| Crystal | Symmetry | System | Theory | Computed largest energy gap near the Fermi level [eV] | Computed HOMO-LUMO energy gap ΔE_HL [eV] |
|---|---|---|---|---|---|
| In6GaSb7 | P1, No. 1 | neutral vacant In site (site 2 of 6), 28-atom cell | HSE | 0.216 | 0.000 |